PBEsol run on NbAl2 (I4/mmm) finished: DOS within ~0.2 eV of EF = 0.727 states/eV per atom, mean Fermi velocity ⟨vF⟩ = 4.444 10⁵ m/s
r2SCAN+D4 run on AuMg₃ (P6₃/mmc, #194) (remark: doubtful) finished: DOS within ~0.2 eV of EF = 0.278 states/eV per atom
PBEsol run on PbSnO₂Se (I4mm, #107) finished: DOS within ~0.2 eV of EF = 0.411 states/eV per atom
PBE+D3(BJ) run on LiO8 (C2/m), -1% biaxial strain in the (001) plane finished: DOS within ~0.2 eV of EF = 0.333 states/eV per atom, strain energy per atom = 1.071 meV per atom, direction-averaged in-plane stress σip (positive for tension) = -1.063 GPa
LDA run on Pt (Fm-3m) finished: DOS within ~0.2 eV of EF = 1.756 states/eV per atom, mean Fermi velocity ⟨vF⟩ = 4.385 10⁵ m/s
PBE run on ordered Pt₂Ge₀.₅Si₀.₅ (P6̄m2, #187), keeping the Ni₄GeSi lattice finished: DOS within ~0.2 eV of EF = 0.391 states/eV per atom
LDA run on Pt₂Pd₂GeSi₃ (Pm, #6), external pressure of 15 GPa finished: DOS within ~0.2 eV of EF = 0.234 states/eV per atom
PBE+D3+U run on TmCd (Pm3̄m, #221) (remark: doubtful: the average over energy may be far from the value at the Fermi level itself, and can even change the other way) finished: DOS within ~0.2 eV of EF = 3.974 states/eV per atom, mean Fermi velocity ⟨vF⟩ = 1.012 10⁵ m/s, spin polarization P close to the Fermi level = -85.34 %
LDA run on CoCuAl₂ (P4/mmm, #123) finished: DOS within ~0.2 eV of EF = 0.528 states/eV per atom, mean Fermi velocity ⟨vF⟩ = 4.275 10⁵ m/s, maximum atom-resolved spin moment = 0.000 μ_B
WC run on Cs₂HfZrBr₆ (P3̄m1, #164) finished: DOS within ~0.2 eV of EF = 0.568 states/eV per atom
r2SCAN run on Ba₂TiTaO₆ (P4/mmm, #123), (001) biaxial strain, ε = -0.75% finished: DOS within ~0.2 eV of EF = 0.237 states/eV per atom
PBE run on SrHfZn2 (P4/mmm) finished: DOS within ~0.2 eV of EF = 0.621 states/eV per atom
optB86b-vdW run on VWSSe3 (P3m1), +3% biaxial strain in the (0001) plane finished: DOS within ~0.2 eV of EF = 0.244 states/eV per atom, spin polarization P close to the Fermi level = -44.53 %, maximum atom-resolved spin moment = 0.870 μ_B
r2SCAN+rVV10 run on Cu3Ag3Sn2 (Pmm2), +2% biaxial strain in the (001) plane finished: DOS within ~0.2 eV of EF = 0.248 states/eV per atom
PBEsol run on GeIn₂Te₄, two-dimensional (2D) nanosheet finished: DOS within ~0.2 eV of EF = 0.236 states/eV per atom
PBE run on Fe2Ni3 (R-3m), +1.5% biaxial strain in the (0001) plane finished: DOS within ~0.2 eV of EF = 1.137 states/eV per atom, spin polarization P close to the Fermi level = -69.56 %, maximum atom-resolved spin moment = 2.555 μ_B